Simulation summary

| Compound | Space group | System | Method | Remark | Result | expt. |
|---|---|---|---|---|---|---|
| KLaZr2O6 | Imm2, #44 | - | BEEF-vdW | doubtful | mh* (harmonic average over directions) 4.845 mₑ | - |
| RbFeSe2 | C2/c, #15 | (010) biaxial strain, ε = +0.8% | MACE-MPA-0 (machine-learned potential) | - | atomic volume 29 Å³/atom | - |
| L10 NiFe | P4/mmm | -3% uniaxial strain along [100] | optPBE-vdW | - | mean density of states in a window of roughly ±0.2 eV centred on EF 0.658 states/eV per atom; average vF 4.390 10⁵ m/s; near-EF spin polarization -36.48 %; maximum spin magnetic moment on a single atom 2.575 Bohr magnetons; uniaxial stress (+ tensile, − compressive) -9.105 GPa | unstrained Fe0.5Ni0.5 (alloy, Fm-3m): ordered moment 2.6 μB (for Fe, neutron diffraction and magnetometry) |
| Rb2PtS2 | Immm | on the lattice of K2PtS2 | r²SCAN | - | static relative permittivity 7 | - |
| Ag2GeMoN4 | I-4, #82 | - | r²SCAN | - | lowest Γ-point phonon frequency excluding acoustic modes (imaginary reported as negative) 56.10 1/cm | - |
| Zn4STe3 | R3m | - | DD-PBE0+SOC | - | calculated VBM–CBM gap 1.0 eV | - |
| ScRhZn4 | F-43m, #216 | +1.2% uniaxial strain parallel to [001] | DFT-LDA | - | calculated VBM–CBM gap 0.4 eV | - |
| Al2S2BrI | Pmm2, #25 | - | rVV10 | - | formation enthalpy -1.2 eV atom⁻¹ | - |